Simulation summary

calcite-type InBO3 [R-3c] was studied in r2SCAN, where its computed lowest direct band-gap energy E_dir equals 4.023 eV. Within PBEsol, O₄SnTe [Cmmm] (P = 15 GPa) is found to have an average volume per atom of 12.4 Å^3/atom.